compound	case	theory	remark	lattice thermal conductivity suppression (1 − κL/κL,0) at room temperature [%]	increase in inverse thermal conductivity at room temperature [m K/kW]
beta-silicon carbide	chlorine atom occupying a carbon lattice site, charge +3, no free-carrier scattering, 1e20 defects/cm³	r2SCAN + T-matrix and Boltzmann transport	this method missed its lab check on dopants that give free carriers; the defect's scattering is probably a little low; may not be converged in the phonon mesh	48	1.9